Calculated properties

| Crystal | Symmetry | Case | Method | Remark | Result |
|---|---|---|---|---|---|
| mono-H-terminated Si(100)-(2×1) (one H bonded to each dimer atom) | - | etch step (*Si)SiBr3 + Br(g) → *Si• + SiBr4(g) (Br• breaking the last Si-Si back bond; once the site has reacted with 2 HBr), simulation cell with a 1.18 nm² cross-section parallel to the surface | transition-state theory on r2SCAN+rVV10 | this method missed its lab check on barriers; a barrierless path may exist; semilocal DFT tends to lower or remove radicals' barriers; the path was followed in a higher electronic state; without the halogen atom's spin-orbit coupling | log10 of the rate of crossing the barrier in s⁻¹ (from the gas at 1 Torr, per free site, 25 °C) 0.1; log10 of the rate of crossing the barrier in s⁻¹ (from the gas at 1 Torr, per free site, 250 °C) 1.8; log10 of the rate of crossing the barrier in s⁻¹ (from the gas at 1 Torr, per free site, 600 °C) 2.7 |
| CH3 adsorbed on Ru(10-15) precovered with 1.2 dmpd per nm² | - | 1.69 nm² cell, dmpd: 2,4-dimethylpentadienyl | RPBE//rev-vdW-DF2 | the same calculation in rev-vdW-DF2 missed its lab check on clean surfaces | adsorption energy (negative if bound) -2.04 eV |
| clean monoclinic HfO2(-111) surface | - | C atom (in C6H18N3Sn; bonded to 3 H and N; C-N 1.47 Å; one of 5 alike) of the adsorbed product of the step Sn(NMe2)4 → Sn(NMe2)3* + NMe2*, θ = 0.76 nm⁻² | PBEsol ΔSCF on r2SCAN+rVV10 geometries | its lab check passed, but had no case like this; the product may have lower forms | core-level C 1s binding energy (from the vacuum level of the adsorbate-free surface, calibrated to one measured line) 291.10 eV |
| hafnium (Hf) | P6_3/mmc, no. 194 | vacancy-mediated tantalum diffusion, occupying the Hf lattice site, associated with a missing Hf atom | RPBE on r2SCAN geometries | the same calculation in r2SCAN missed its lab check on differences between solutes | activation energy of diffusion with equilibrium vacancies 3.19 eV; activation energy of diffusion at a fixed vacancy concentration 0.94 eV |
| zircon-type hafnium orthosilicate | - | complex formed by fluorine on the oxygen site and nitrogen on the oxygen site, charge -1, spin 1/2, about Cs symmetry, nucleus: Si with 4 O at 1.64 to 1.68 Å and 1 Si at 2.64 Å, 2.64 Å from the atom with the most spin | hybrid DFT (HSE06) | this charge is never the stable one; the isotropic part lacks core polarization | principal ²⁹Si hyperfine value (smallest in size) -26.8 MHz; principal ²⁹Si hyperfine value (middle in size) -26.9 MHz; principal ²⁹Si hyperfine value (largest in size) -62.1 MHz |
| a-In–Ga–Zn–O with cation ratio In:Ga:Zn = 1:4:1 | - | O atom (bonded to 2 In and 2 Ga; 3.91 Å from the defect) at interstitial H (charge +1; as a hydroxyl; nearest metals Ga at 2.3 Å, Ga at 2.4 Å, Ga at 2.7 Å, Ga at 3.0 Å and Ga at 3.0 Å) | DFT (r2SCAN) | not checked against measurements; a learned potential made the glass; without the cell's charged background, about 0.2 eV higher per unit of positive charge; with the core hole its sign may differ | initial-state O 1s binding-energy shift (relative to its element's mean in the defect-free film) 0.45 eV; initial-state O 1s binding-energy shift (relative to the same atom without the defect) 0.06 eV |
| InGaZnO4 (amorphous) | - | O atom (bonded to 3 In; to 3 In and 1 Zn without the defect; 2.94 Å from the defect) at an O vacancy with one H 2.7 Å away (charge -1; as H on metal; the missing O was bonded to 1 In and 2 Zn; the metals nearest to the vacant site are Zn at 1.2 Å, Zn at 1.8 Å, In at 2.3 Å, Ga at 2.9 Å and Ga at 2.9 Å) | DFT (r2SCAN) | not checked against measurements; a learned potential made the glass; metals trap two of the electrons, and in HSE06 such forms are almost never as stable as charge +1; without the cell's charged background, about 0.2 eV higher per unit of positive charge; with the core hole its sign may differ | initial-state O 1s binding-energy shift (relative to its element's mean in the defect-free film) -0.37 eV; initial-state O 1s binding-energy shift (relative to the same atom without the defect) -0.05 eV |
| Ru(EtCp)2 adsorbed on bare Cu(100) | - | coverage 0.99 per nm², intact | r2SCAN+rVV10 | this method missed its lab check; partly dissociated, with a bond stretched by over 18% | adsorption energy (negative if bound) -1.41 eV |
| α-cristobalite SiO2(101) with 4.9 single silanols per nm² | - | reaction OH* + NH3 → NH2* + H2O (surface group's replacement), 1.63 nm² cell | transition-state theory on r2SCAN+rVV10 | not checked against measurements; a higher saddle may lie on the way | log10 of the rate of crossing the barrier in s⁻¹ (from the gas at 1 Torr, per free site, 100 °C) -12.3; log10 of the rate of crossing the barrier in s⁻¹ (from the gas at 1 Torr, per free site, 200 °C) -9.4; log10 of the rate of crossing the barrier in s⁻¹ (from the gas at 1 Torr, per free site, 300 °C) -7.5; log10 of the rate of crossing the barrier in s⁻¹ (from the gas at 1 Torr, per free site, 400 °C) -6.1; log10 of the rate constant of crossing the barrier in s⁻¹ (from the adsorbed state, 100 °C) -11.4; log10 of the rate constant of crossing the barrier in s⁻¹ (from the adsorbed state, 200 °C) -6.6 |
| a shorted capacitor of tetragonal (P4mm) PbTiO3 (001) between Pt(001) electrodes | - | 17 cation planes thick, ending in PbO, fcc Pt strained to fit the film, abrupt single-domain model, with Ba in place of all the outermost cations at its top interface, polarized away from the top interface | TASK on r2SCAN+rVV10 geometries | not checked against measurements | out-of-plane electric field in the film (negative if it opposes the polarization) -2.2 MV/cm |
| SiClI* dissociation to SiI* + Cl* on the CoSi2(110) surface exposing both Co and Si | - | - | r2SCAN+rVV10//rev-vdW-DF2 | not checked against measurements | reaction energy (each species adsorbed separately) -0.49 eV |
| cubic calcium fluoride | - | complex formed by yttrium on the calcium site and a hydrogen interstitial defect, charge 0, C4v symmetry, local vibrational mode: the 2nd highest of 3, 2-fold degenerate | DFT (r2SCAN) | - | share of the mode's kinetic energy (on the defect's H) 0.95 |
| rutile titania | P4_2/mnm, no. 136 | complex formed by fluorine on the oxygen site and magnesium on the titanium site, charge 0, spin 1/2, about C1 symmetry, nucleus: Ti with 6 O at 1.85 to 2.11 Å, 2.11 Å from the atom with the most spin | hybrid DFT (HSE06) | this charge is never the stable one | isotropic ⁴⁷Ti hyperfine coupling a 3.08 MHz; axial ⁴⁷Ti hyperfine coupling b (A∥ = a + 2b) -0.18 MHz; quadrupole coupling eQVzz/h of ⁴⁷Ti -15.3 MHz; field-gradient asymmetry η 0.08; net spin on the atom (in its Voronoi cell) -0.021 electrons; net s spin on the atom (in its PAW sphere) -0.001 electrons |
| MgO | Fm-3m | Ga on Mg's site next to Ga on Mg's site, charge -1, spin 1/2, about C2h symmetry, nucleus: O with 5 Mg at 2.07 to 2.14 Å and 1 Ga at 2.16 Å, 2.16 Å from the atom with the most spin, mean of 2 alike | hybrid DFT (HSE06) | this charge is never the stable one | net p spin on the atom (in its PAW sphere) 0.028 electrons |
| individual cobalt adatom on a two-monolayer pseudomorphic silver film on Pt(111) | - | - | transition-state theory on PBEsol | not checked against measurements; the added element's arrangement is assumed; only a scale, as the barrier is under 3 kT | rate per path of hopping in the easiest direction (25 °C) 2.5e+11 s⁻¹; rate per path of hopping in the easiest direction (100 °C) 3.9e+11 s⁻¹; rate per path of hopping in the easiest direction (250 °C) 6.4e+11 s⁻¹; rate per path of hopping in the easiest direction (400 °C) 8.4e+11 s⁻¹ |
| clean monoclinic ZrO2(-111) surface | - | N atom (bonded to H, C and Si, and to Zr of the surface; donating an H bond to O) of intact adsorbed SiH2(NHtBu)2, θ = 0.75 nm⁻² | PBEsol ΔSCF on r2SCAN+rVV10 geometries | not checked against measurements | core-level N 1s binding-energy shift (relative to N bonded to H, C and Si in gaseous SiH2(NHtBu)2) -0.40 eV |